## LaY2In3Te6 in C2/m, calculated at 300 K
r2SCAN+rVV10 results
median mean free path of heat-carrying phonons: 15 nm
median v_g (heat carriers): 1.5 km s⁻¹
median τ of heat-carrying phonons: 7.9 ps